ωB97M-V/SMD//B3LYP-D4 with no outer waters predicts that the aqueous conversion of [Co(CH2N5)2(H2O)4] (octahedral, quartet, ligand bound by 2 ring N) to [Co(CH2N5)2(H2O)3] (trigonal bipyramidal, quartet, ligand bound by 2 ring N) (balanced by liquid water; ligand, in any protonation state: 5-aminotetrazolate) (remark: not checked against measurements) has a standard Gibbs free energy change at 25 °C of 14.0 kJ mol⁻¹.
ωB97M-V/C-PCM//B3LYP-D4 predicts that the aqueous cleavage of the Si-O bond of SiF-O at a corner of the cage Si4O6, whose other corners bear H (a cluster model of SiO2) by HF with H3O⁺ (3 further explicit waters, etchant at 1 mol/L, its parts already together, associative path) (remark: this method missed its lab check) has a maximum Gibbs energy rise from the reactants or any minimum to a later transition state at 25 °C of 59.6 kJ mol⁻¹ and a base-10 logarithm of the per-bond Eyring rate in s⁻¹ at 25 °C and a pre-associated etchant concentration of 1 mol L⁻¹ of 2.4.
ωB97M(2)//PBE0-D3(BJ) predicts that the gas-phase reaction Hf(NMe2)4(NMe3) → Hf(NMe2)4 + NMe3 (remark: not checked against measurements) has a BDE_298 of 44.2 kJ mol⁻¹.
r2SCAN gives cubic Mo(111) surface [No. 229] (15.5 Å slab, relaxed in the 1×1 cell, cut between atomic planes 0.91 Å apart, for the outermost Mo atom) a z − z$_{bulk}$ (z along the outward surface normal) of -0.27 Å, a displacement parallel to the surface from the ideal bulk site of 0.00 Å, a q$_{Bader}$ of -0.10 e and a nearest-neighbour Mo-Mo distance of 2.446 Å.
PBEsol predicts that rocksalt MgO with 6 Mg replaced by Be in a supercell of 16 formula units (lowest arrangement found, stress-free, space group P1, pseudocubic axes a ≤ b ≤ c, single domain at 0 K and fixed strain) (remark: the same calculation in r2SCAN+rVV10 missed its lab check; the rock-salt cell is probably only metastable; the rock-salt cell is far from its ideal form; r2SCAN+rVV10 misses the rise in permittivity seen in real (Be,Mg)O films) has an average static permittivity ⟨ε$_s$⟩ of 11.4, a static dielectric constant ε$_0$ in the a direction of 8.00, a zero-frequency dielectric constant for E ∥ b of 7.01 and a static k value in the c direction of 19.2.
optB88-vdW//rev-vdW-DF2 gives the reaction TaI3* → TaI2* + I* on Al-terminated Al3Ta(110) (remark: this method puts whole depositions too far uphill) an energy change of the surface reaction, each species adsorbed on its own of -0.04 eV.
HISS predicts that O interstitial in 5:1:6 (In:Ga:Zn) amorphous In-Ga-Zn oxide (at a site where it rests at charge 0 as a peroxide ion, with O bonded to Zn at 2.15 Å, In at 2.26 Å, Zn at 2.45 Å, and O bonded to Zn at 2.01 Å, In at 2.23 Å, Ga at 2.32 Å, Fermi level at the conduction band minimum, against ½O2) (remark: a learned potential made the glass; not checked against measurements, and a related check on crystals missed; one site in one model) has an E$_{form}$, charge state 0 of 0.64 eV and an E$_{form}$, charge state -2 of -0.88 eV.
r2SCAN molecular dynamics predicts that one impact of a neutral 15 eV Ar atom on pristine monoclinic HfO$_2$($\bar{1}$11) (incident along the normal, on a line that passes 0.80 Å from O 1.2 Å below the top and 1.59 Å from Hf 1.2 Å below the top, slab at 0 K, depths below the host's highest atom, negative above it) (remark: one trajectory, not a mean) has a depth of the incident particle at 1.3 fs of -2.94 Å, a depth of the incident particle at 8.9 fs of -2.29 Å, a depth of the incident particle at 16.6 fs of -1.64 Å, a depth of the incident particle at 24.3 fs of -0.99 Å, a depth of the incident particle at 32.9 fs of -0.36 Å and a depth of the incident particle at 41.6 fs of 0.04 Å.
HSE06 on r2SCAN geometries predicts that a Ga atom (bonded to 4 O at 1.81 to 1.89 Å) (the higher in coupling of 2 such) in amorphous In-Ga-O with In:Ga = 3:1 (defect-free, quenched sample 1) (remark: such values missed their lab check; a learned potential made the glass) has a ⁷¹Ga quadrupolar coupling constant C_Q of 19.6 MHz.
LAK on r2SCAN geometries predicts that an O atom (neighbours Ga at 1.80 Å (which has 3 O), Zn at 1.98 Å (4 O), In at 2.13 Å (6 O); 2.23 Å from the defect) at an O vacancy (charge +1; the missing O was bonded to 2 In and 1 Ga; nearest metals Ga at 1.7 Å, In at 2.2 Å, In at 2.4 Å, Ga at 3.2 Å and Zn at 3.4 Å) in amorphous oxide with a metal composition of In:Ga:Zn = 3:1:2 (remark: a learned potential made the glass; it may ionize in a larger cell; this form is never the stable one in HSE06) has a local s spin magnetization inside the PAW sphere of 0.005 electrons and a p-projected spin density integrated over the atomic PAW sphere of 0.059 electrons.
r2SCAN predicts that an O atom (bonded to 2 Ga and 1 Zn; to 2 Ga and 2 Zn without the defect; 3.54 Å from the defect) at interstitial H (charge -1; as H on metal; nearest metals Ga at 1.6 Å, Zn at 1.8 Å, Zn at 2.8 Å, Ga at 2.9 Å and Ga at 2.9 Å) in amorphous Ga-Zn oxide (Ga:Zn = 1:2) (remark: such values missed their lab check; a learned potential made the glass; usually not the lowest form at this charge; the sign means little, as η is near 1) has a C_Q(¹⁷O) of 2.53 MHz and a quadrupolar asymmetry parameter η$_Q$ of 0.94.
DD-PBE0 on HSE06 geometries gives Sn on Zn's site next to a vacancy of Zn in wurtzite ZnO [P63mc] (charge +1, spin 1/2, about C1 symmetry, nucleus: Zn with 4 O at 1.93 to 2.00 Å, 2.0 Å from the atom with the most spin) a ⁶⁷Zn quadrupolar coupling constant C$_Q$ of 17.8 MHz and a Voronoi atomic spin population ρ of 0.006 electrons.
r2SCAN+rVV10 gives an O atom (in C5MoO5; bonded to C, and to W of the surface; one of 2 alike) of reacted Mo(CO)6 (split into C5MoO5 (on W) and CO (on W)) on pristine tungsten (110) substrate (coverage 0.88 per nm²) (remark: other products may be lower) an O–C bond length of 1.32 Å, an O(adsorbate)-W(surface) bond distance of 2.04 Å and a height above the topmost non-hydrogen atom of the adsorbate-free surface of 2.1 Å.
ωB97M-V//PBE0-D3(BJ) gives the gas-phase reaction [Bi(OiPr)3]2 → 2 Bi(OiPr)3 (remark: not checked against measurements) a ΔH$_{diss}$ at 298 K of 87.4 kJ mol⁻¹, a ΔG$_r$ at 298 K and 1 bar of 26 kJ mol⁻¹, a ΔG$_r$ at 500 K and 1 bar of -17 kJ mol⁻¹ and a ΔG$_r$ at 700 K and 1 bar of -60 kJ mol⁻¹.
rev-vdW-DF2 gives adsorbed pyridine on the bare Al(111) surface (coverage 0.91 per nm², intact) a length of the shortest adsorbate-to-surface N-Al bond of 2.07 Å.
LAK on r2SCAN geometries predicts that an O atom (bonded to 1 In and 3 Zn; 3.79 Å from the defect) at an O vacancy holding two H (charge 0; as two H on metals; the missing O was bonded to 2 In and 1 Zn; nearest metals In at 2.1 Å, In at 2.5 Å, Zn at 2.5 Å, Zn at 2.6 Å and Zn at 3.7 Å) in InGaZnO$_4$ in a low-density amorphous state at 4.75 g/cm³ (remark: such values missed their lab check; a learned potential made the glass) has a C_Q(¹⁷O) of 0.48 MHz.
transition-state theory on optB88-vdW//r2SCAN+rVV10 gives Mo(C6H6)2 adsorbed on a full inhibitor layer of acetic acid (bound by AcOH → C2H3O2* + ½ H2; 5.6 per nm²), less one molecule per cell, on clean TiN(100) (1.78 nm² cell, gas at 10 Pa) (remark: not checked against measurements; a structure isn't fully relaxed; with estimated vibrations) a log10(θ) at adsorption-desorption equilibrium for the intact molecule, 250 °C, reactions ignored of -1.8.
r2SCAN gives Si$_\text{O}$ in alpha-Al$_2$O$_3$ [No. 167] a shortest Si–O separation, defect charge +6 of 1.76 Å, a distance of the Si atom from the lattice site, charge +6 of 1.96 Å, a shortest Si–O separation, defect charge +4 of 1.63 Å, a distance of the Si atom from the lattice site, charge +4 of 1.20 Å, a shortest Si–O separation, defect charge +3 of 1.68 Å and a distance of the Si atom from the lattice site, charge +3 of 1.13 Å.
r2SCAN predicts that H interstitial near the Si$_3$N$_4$–Si(001) interface (0.3 Å into the Si from interface 2, bonded to 1 N at charge +1, bonded to 1 Si at charge -1, Fermi level at the VBM of Si, against H2 molecules) (remark: one site in one model; not checked against measurements) has an E$_{form}$(q = +1) of -0.06 eV and an E$_{form}$(q = -1) of 0.48 eV.
ωB97M(2) with measured sublimation enthalpies predicts that the reaction Ir(cod)Cp(g) + 26 H2O(g) → Ir(s) + 13 CO2(g) + 69/2 H2(g) (cod: 1,5-cyclooctadiene) (remark: the same calculation in ωB97M-V missed its lab check) has a change in enthalpy on reaction, ΔH, at 298 K of 10.52 eV.
rev-vdW-DF2 gives an ordered monolayer of the thiol C8H18S (R-SH → RS* + H*, R = octyl, H* on a surface anion) on bare anatase TiO2(101) (2.58 molecules per nm², 1 per cell) (remark: this kind of calculation missed its lab check; such changes were mostly too negative; protons moved, so the layer isn't quite the equation's product) a WF shift vs. uncoated substrate (flat-band vacuum-level step) of -1.29 eV.
HSE06 on r2SCAN+rVV10 geometries gives polar orthorhombic (Pca21) Hf$_{0.5}$Zr$_{0.5}$O$_2$ with Gd on 12.5% of the cation sites and Nb on 12.5% of the cation sites (stress-free, one quasi-random Hf12Zr12Gd4Nb4O64 cell, lowest unconstrained path found for polarization reversal in 32 formula units) (remark: 4f levels left out) a calculated energy gap (at the transition state) of 4.81 eV.
RPBE//rev-vdW-DF2 predicts that the formation of MoOBr$_2$* and H$_2$O* from MoO(OH)Br$_2$* and H* on the (001) facet of β-Mo$_2$N terminated by both molybdenum and nitrogen (remark: this method puts whole depositions too far uphill) has an energy change of the surface reaction, each species adsorbed on its own of 1.29 eV.
RPBE gives interstitial O at the Σ5 (310)[001] symmetric tilt grain boundary in θ-CuAl2 (one solute atom per 0.91 nm²) (remark: not checked against measurements) an effect of solute on work of separation, per solute atom, Rice-Wang (positive = cohesion-enhancing, negative = embrittling), ground-state solute site on either fracture surface of -0.27 eV.